Compound	Symmetry	Case	Functional	Remark	Result
HP-LaPtSn	-	r2SCAN-optimized geometry	DFT-PBEsol	-	product ρλ of resistivity and mean free path (constant mean free path, along a) 66.8 ×10⁻¹⁶ Ω m²; product ρλ of resistivity and mean free path (constant mean free path, along c) 25.4 ×10⁻¹⁶ Ω m²; product ρλ of resistivity and mean free path (constant mean free path, from the conductivity's mean over directions) 43.3 ×10⁻¹⁶ Ω m²
Cu (100) surface, no adsorbates	-	etch step HF(g) → F (on 2 Cu) + H (on 2 Cu) (HF breaking its H-F bond), 1.01 nm² surface cell	transition-state theory on RPBE//r2SCAN+rVV10	not checked against measurements	log10 of the rate of crossing the barrier in s⁻¹ (from the gas at 1 Torr, per free site, 25 °C) -8.2; log10 of the rate of crossing the barrier in s⁻¹ (from the gas at 1 Torr, per free site, 250 °C) -3.3; log10 of the rate of crossing the barrier in s⁻¹ (from the gas at 1 Torr, per free site, 600 °C) -0.5
freestanding Hf0.5Zr0.5O2 membrane with (101) faces and 5 cation layers, derived from the tetragonal P42/nmc polymorph	-	indexed with a = 3.6 Å, b = 3.6 Å, c = 5.2 Å, Hf and Zr on alternating planes, each surface with 4 added O in peroxide form per 45 Å²	r2SCAN+rVV10	not checked against measurements; it may have no barrier to the lower form; only metastable	surface stress along the cell's 7.16 Å edge (positive if tensile) -0.56 N/m; surface stress perpendicular to the cell's 7.16 Å edge (positive if tensile) -0.70 N/m; magnitude of the shear surface stress along the cell's 7.16 Å edge 0.24 N/m
tetragonal WSi2	I4/mmm, tetragonal	free-standing (101) slab, 2.97 nm thick,, 30 atomic layers thick, terminated on each side by Si 0.99 Å above the next W plane before relaxation, current in the [1-1-1] direction at 300 K	PBEsol + non-self-consistent spin-orbit coupling on rescaled r2SCAN geometries	not checked against measurements	ballistic conductance per width (Fermi level shifted by -0.2 eV) 10.0 G₀/nm; ballistic conductance per width (Fermi level shifted by -0.1 eV) 9.42 G₀/nm; ballistic conductance per width (Fermi level shifted by +0.1 eV) 8.12 G₀/nm; ballistic conductance per width (Fermi level shifted by +0.2 eV) 6.87 G₀/nm